At the r2SCAN meta-GGA level, Ba3Ta2O7 (space group I4/mmm) shows a square root of the Fermi-surface average of v_F² of 5.45 10⁵ m/s, a plasma frequency along the a axis of 4.05 eV, a plasma frequency along the b axis of 4.05 eV and a c-axis plasma energy ħω_p of 1.30 eV. At the r2SCAN meta-GGA level, WMn2P12 (space group C2/c) shows a static dielectric constant κ of 26. According to r2SCAN meta-GGA, ZnGa2SiAs4 (space group I-42m) has a volume of 22 A^3/atom. According to r2SCAN meta-GGA, Ba5Pd6 (space group Cmmm) has a net magnetization of 0.0 μ_B/atom. At the linear response in r²SCAN level, La2ZnO2 (space group I4/mmm) shows a λ_ep (r2SCAN, with any SOC correction) of 0.74. At the r²SCAN's bands fitted to HSE06's (with spin-orbit coupling) level, PbSn3Se4 (space group Pm) (temperature: 900, bands: hse06, carriers: electrons, doping: 19) shows an E_CBM − E_VBM of the bands used (HSE06+SOC) of 0.83 eV. According to Boltzmann equation in r²SCAN+rVV10, r-boron monosulfide (space group R-3m) has a proportion of κ_L due to wave-like phonon tunnelling at 300 K (Boltzmann equation, r2SCAN) of 0.06 %, a mode-averaged phonon linewidth normalized by frequency at 300 K in r2SCAN with van der Waals corrections of 0.2 % and an orientation-averaged phonon thermal conductivity at 300 K from r²SCAN Boltzmann transport calculations of 156.33 W/(m·K). According to r²SCAN+rVV10, Si3O6S (space group Cmm2) has a volume of 17 A^3/atom.